Calculated properties

crystal	case	functional	remark	result
H_i in the interfacial region of SiO2 on Si(111)	9.0 Å into Si, measured from interface 2, 2 Si bonds (q = +1), 1 Si bonds (q = -1)	HISS	one site in one model; a metastable level in HSE06; the same calculation in HSE06 missed its lab check	trap energy ET − EV for the +1/0 transition, referenced to the Si valence band 1.25 eV; trap energy ET − EV for the 0/-1 transition, referenced to the Si valence band 0.92 eV
an O vacancy near the interface of HfSiO4 on Si(001)	5.7 Å into the amorphous HfSiO4 from interface 2, the lower (001) face of Si against HfSiO4, at a site bonded to 2 Si	DFT-HSE06	one site in one model; one charge is only metastable; not converged with the cell's size; a lower structure may be missing; this method missed its lab check	trap energy ET − EV for the +2/0 transition, referenced to the Si valence band -0.12 eV; EC − Et (+2/0, Si) 1.25 eV; (+2/0) charge transition level above the a-HfSiO4 VBM 3.07 eV; EC − Et (+2/0, a-HfSiO4) 2.83 eV
N vacancy close to the Si(001)/Si4O5N2 interface	a-Si4O5N2 side, 4.1 Å from interface 1, site with 3 Si nearest neighbors	DFT-r2SCAN	one site in one model; a metastable level in HSE06; the defect moves or rebonds away from this site; the same calculation in HSE06 missed its lab check	trap energy ET − EV for the 0/-1 transition, referenced to the Si valence band 0.65 eV